Simulation summary

tetragonal strontium titanate (space group I4/mcm), substitutional Tc on the Ti site (Tc_Ti), charge 0, spin 3/2, about C1 symmetry, nucleus: Tc with 6 O at 1.97 to 2.00 Å, part of the defect and with the most spin
functional: HSE06
remark: transition-metal guests' couplings missed their lab check; some of the distortion may be the host's own; the orbital term is left out, and may be large
principal value of A(⁹⁹Tc) smallest in magnitude: -329 MHz
⁹⁹Tc hyperfine A-tensor eigenvalue with the middle absolute value: -330 MHz
principal value of A(⁹⁹Tc) largest in magnitude: -330 MHz
core spin-polarization term in the contact hyperfine coupling of technetium-99: -74.2 MHz